Simulation summary

With DFT-r2SCAN, we obtain for Na3MnNp3S8 in R-3m a Mn local moment of 4.37 Bohr magnetons and a Np local moment of 3.24 Bohr magnetons. With DFT-r2SCAN, we obtain for orthorhombic ordered Sr0.5Ca0.5 in Pmma a Ca local moment of -0.05 Bohr magnetons.